## an interstitial O2 molecule in amorphous InGaZnO4 (cooled at 270 K/ps), at a site beside a void where it rests at charge 0 as a triplet O2 molecule, with O bonded to no metal, and O bonded to In at 2.52 Å, Fermi level at the conduction band minimum, against O2 gas
HISS results
remark: a learned potential made the glass; not checked against measurements, and a related check on crystals missed; without dispersion; one site in one model
E_form, charge state 0: 0.85 eV
E_form, charge state -1: -0.33 eV
E_form, charge state -2: -0.88 eV